DFT results

| compound | symmetry | system | theory | remark | result |
|---|---|---|---|---|---|
| TiTaSi2 | Pmmm | - | PET-MAD-S 1.6 (machine-learned potential) | - | shear modulus (Hill average) 71.92 GPa; Young's modulus (Hill average) 185.6 GPa; Poisson's ratio (Hill average) 0.290; longitudinal speed of sound in a polycrystal 5.560 km/s; transverse speed of sound in a polycrystal 3.023 km/s; elastic Debye temperature 406.8 K |
| Ge3Si5 | Cmm2 | -0.8% uniaxial strain along [010] | r²SCAN | - | energy relative to the unstrained cell 0.727 meV/atom; uniaxial stress, positive in tension -1.332 GPa |
| monoclinic Al2Ga6NP7 | No. 6 | - | GGA-PBE | - | shortest distance from P to its first shell of neighbours 2.345 Å; longest distance from P to its first shell of neighbours 2.430 Å |
| monoclinic HZO | No. 7 | +2.25% uniaxial deformation along [001], cell otherwise fixed | r²SCAN | - | calculated smallest direct gap 4.403 eV |
| InGaAsP | P1 | - | PET-OMat-S (machine-learned potential) | - | formation energy -0.28 eV per atom |
| monoclinic In2GeSiO7 | No. 8 | - | revPBE | doubtful: it includes the strain energy of another functional's geometry | formation energy -1.71 eV per atom |
| RbZn2BO3F2 | R32 | - | r²SCAN | - | hole mass (harmonic mean over directions) 2.030 m_e |
| monoclinic AlIn3Sb3As | No. 6 | +2.4% [010] uniaxial strain | PBE+D3(BJ) | - | energy relative to the unstrained cell 3.056 meV/atom; uniaxial stress, positive in tension 1.212 GPa |
| monoclinic iron(III) tantalate | No. 12 | - | LAK | - | net magnetic moment 0.83 μB per atom |
| orthorhombic BiAuCl4 | No. 65 | - | PBE+D3(BJ) | doubtful | hole mass (harmonic mean over directions) 1.337 m_e |
| monoclinic Bi3Li2NaS6 | No. 12 | (010)-plane biaxial strain: +1.5% | GGA-PBE | - | lowest optical phonon at the zone centre (negative if imaginary) -79.09 cm⁻¹; mean electronic relative permittivity 8.937; long-wavelength refractive index (mean over directions) 2.990 |
| trigonal Cd2MgS2Se | No. 156 | - | vdW-DF-cx | - | volume 25.9 Å³ per atom |